{"compound": "La₃TiSb₅", "space_group": "P6₃/mcm", "system": "Hf substituting for Ti, 1 in every 4 substituted", "method": "SG4", "remark": "doubtful", "density of states within about 0.4 eV of the Fermi level [states/eV per atom]": 0.377}
{"compound": "BaSnBi₂", "space_group": "Cmcm", "method": "r2SCAN", "energy of formation [eV per atom]": -0.47}
{"compound": "FePd₅", "space_group": "Cmmm", "method": "HSE06", "net moment [μB per atom]": 0.88}
{"compound": "Sc4PtAu3", "space_group": "Pmmm", "system": "neutral Au vacancy (8-fold site), 32-atom cell, from the pure elements", "method": "PBEsol", "defect formation energy [eV]": 1.91}
{"compound": "HfTiTe₃", "space_group": "P2₁/m", "method": "PET-OMat-S (machine-learned potential)", "bulk modulus [GPa]": 46}
{"compound": "Ca3SiO", "space_group": "Imma", "system": "Ti substituting for Ca (11-fold site), 1 in 18", "method": "PBEsol", "remark": "doubtful: the moment doesn't fit the electron count, so bands are partly filled on this k-mesh", "net spin moment of the cell [μB]": 1.852, "largest spin moment on one atom [μB]": 1.013}
{"compound": "Y₂NiSi₃", "space_group": "P6/mmm", "system": "neutral Ni-on-Si antisite, 24-atom supercell", "method": "r2SCAN", "density of states within about 0.4 eV of the Fermi level [states/eV per atom]": 0.469}
{"compound": "AlCo₇Si₈", "space_group": "P1", "system": "close dopant pair", "method": "HSE06", "computed gap between filled and empty levels [eV]": 0.000}
{"compound": "YCuAs₂", "space_group": "I4/mmm", "method": "HSE06", "computed band gap [eV]": 0.00}
{"compound": "ordered Hf₀.₃₇₅Ti₀.₆₂₅N", "space_group": "R-3m", "method": "r2SCAN", "density of states within about 0.4 eV of the Fermi level [states/eV per atom]": 0.378}
{"compound": "MgSnN₂", "space_group": "I-42d", "method": "MACE-MPA-0+D3(BJ) (machine-learned potential)", "lowest optical phonon at the zone centre (negative if imaginary) [cm⁻¹]": 141.5}
{"compound": "rhombohedral BaTiO₃", "space_group": "R3m", "system": "Pt substituting for Ti, 1 in every 9 substituted", "method": "HSE06", "computed widest gap near the Fermi level [eV]": 3.548, "computed gap between filled and empty levels [eV]": 3.548, "experiment": "undoped BaTiO3 (tetragonal, P4mm): band gap = 3.26 eV (298 K)"}